Calculated properties

Task: estimate the MACE-MPA-0 (machine-learned potential) result for Na6CSe [P-6m2] (remark: without LO-TO splitting).
Answer: top zone-centre optical mode 313 cm^-1